First-principles data

rhombohedral Sm | PBE+D3 (remark: 4f moments left out) | spin moment of Sm: 0.00 μB [measured: ordered moment = 0.1 μB (rhombohedral, for Sm)]